First-principles data

r2SCAN gives Ta substituting for Al at the Σ5 (210)[001] symmetric tilt grain boundary in L12 Al3Sc (substituting for Al 1.9 Å from the boundary plane, one solute atom per 1.12 nm²) (remark: not checked against measurements) a segregation energy relative to a substitutional site in bulk Al3Sc (negative = favorable segregation) of -0.75 eV.

r2SCAN gives Si-for-Sc substitution at the CSL interface of Al3Sc(111) and N-terminated TiN(111) (substituting on the most open Sc site, one solute atom per 0.87 nm², matched at 1:4 surface cells, rotated by 0°, TiN strained by -3.4% and -3.4%) (remark: not checked against measurements; an idealized interface, with no sites tried inside the TiN) a segregation energy relative to a substitutional site in bulk Al3Sc (negative = favorable segregation) of -0.79 eV.

rev-vdW-DF2 gives Cl substituting for Al at the coincidence interface of Al3Sc(111) with two sheets of graphene (one solute atom per 0.87 nm², matched at 3:16 surface cells, rotated by 30°, graphene strained by 1.8% and 1.8%) (remark: not checked against measurements; an idealized interface, with no sites tried inside the graphene; the solute relaxes over 1 Å off that site) a minimum segregation energy over all sites, relative to a substitutional site in bulk Al3Sc (negative if bound) of -2.14 eV.

PBEsol gives substitutional Cl on Al sites at the Al3Sc(111)/TaN(0001) interface (WC-type TaN, Ta-terminated) (Γ = 1/0.87 atoms/nm², 1:4 interface supercell, twisted by 0°, TaN lattice strained -1.6% and -1.6%) (remark: not checked against measurements; an idealized interface, with no sites tried inside the TaN) a minimum segregation energy over all sites, relative to a substitutional site in bulk Al3Sc (negative if bound) of -0.32 eV.